{"compound": "titanium sulfide TiS2", "system": "nanosheet", "method": "DFT-PBEsol", "work function φ [eV]": 5.75}
{"compound": "Hg-Sn compound HgSn3", "space_group": "No. 194", "system": "(0001) face, 8.2 Å film", "method": "DFT-PBE", "work function φ [eV]": 3.79}
{"compound": "tantalum tungsten molybdenum silicide TaWMoSi6", "space_group": "No. 42", "system": "(100) face, 6.8 Å film", "method": "DFT-PBEsol", "work function φ [eV]": 4.29}
{"compound": "Cu2ScN2I", "space_group": "No. 187", "system": "(11-20) face, 9.7 Å film", "method": "DFT-PBEsol", "work function φ [eV]": 4.38}
{"compound": "Co-Ag compound CoAg", "space_group": "No. 194", "system": "(10-10) face, 6.9 Å film", "method": "DFT-PBEsol", "work function φ [eV]": 4.84}
{"compound": "Co-Sn compound CoSn2", "space_group": "No. 140", "system": "(101) face, 8.2 Å film", "method": "r2SCAN+rVV10", "work function φ [eV]": 4.44}
{"compound": "Mn-Fe compound MnFe", "space_group": "No. 123", "system": "(101) face, 11.9 Å film", "method": "DFT (LDA)", "remark": "doubtful", "work function φ [eV]": 5.38}
{"compound": "palladium nickel silicide PdNiSi2", "space_group": "No. 31", "system": "(100) face, 6.8 Å film", "method": "DFT-PBEsol", "work function φ [eV]": 4.72}
{"compound": "Ta-Re compound TaRe", "space_group": "No. 65", "system": "(100) face, 6.3 Å film", "method": "r2SCAN+SOC", "work function φ [eV]": 4.02}
{"compound": "HfNi2Si2", "space_group": "I4/mmm", "system": "(100) surface, 7.5 Å film", "method": "DFT-PBE", "work function φ [eV]": 4.67}
{"compound": "tantalum vanadium selenide Ta3VSe8", "space_group": "No. 12", "system": "nanosheet, 1 layer", "method": "PBE+D3(BJ)", "work function φ [eV]": 4.80}
{"compound": "Al2Cu", "space_group": "P-3m1", "system": "(10-10) surface, 14.7 Å film", "method": "DFT-PBEsol", "work function φ [eV]": 4.26}
{"compound": "Co-Ni-Cu compound Co2NiCu2", "space_group": "No. 71", "system": "(001) face, 12.4 Å film", "method": "DFT-PBEsol", "work function φ [eV]": 4.35}
{"compound": "RhPt", "space_group": "P4/mmm", "system": "(110) surface, 9.6 Å film", "method": "DFT-PBE", "work function φ [eV]": 5.43}
{"compound": "tantalum niobium nitride TaNbN", "space_group": "No. 156", "system": "(11-20) face, 7.7 Å film", "method": "rev-vdW-DF2", "work function φ [eV]": 3.93}
{"compound": "TiSTe", "space_group": "No. 156", "system": "nanosheet, 2 layers", "method": "rVV10", "remark": "doubtful", "work function φ [eV]": 5.21}
{"compound": "In", "system": "(001) film, about 11 Å thick, with Al for the outermost In", "method": "DFT-PBE", "work function φ [eV]": 4.24}
{"compound": "HfTa2C3", "space_group": "I4/mmm", "system": "(001) surface, 20.2 Å film", "method": "rev-vdW-DF2", "work function φ [eV]": 3.88}
{"compound": "NbSeTe", "space_group": "No. 164", "system": "nanosheet, 2 layers", "method": "PBE+D3(BJ)", "work function φ [eV]": 4.98}
{"compound": "iridium silver silicide IrAgSi2", "space_group": "No. 31", "system": "(100) face, 7.1 Å film", "method": "optB88-vdW", "work function φ [eV]": 4.83}
{"compound": "hafnium titanium niobium nitride Hf3TiNb2N6", "space_group": "No. 12", "system": "(100) face, 6.7 Å film", "method": "RPBE", "work function φ [eV]": 1.96}
{"compound": "Pt-Cu-Sn compound PtCuSn2", "space_group": "No. 58", "system": "(010) face, 10.5 Å film", "method": "DFT (LDA)", "work function φ [eV]": 4.66}
{"compound": "cobalt platinum nickel silicide CoPtNi2Si4", "space_group": "No. 11", "system": "(001) face, 7.7 Å film", "method": "r2SCAN+rVV10", "work function φ [eV]": 5.24}
{"compound": "Co-Ga-Sn compound Co2GaSn", "space_group": "No. 123", "system": "(110) face, 4.3 Å film", "method": "DFT-PBE", "work function φ [eV]": 4.51}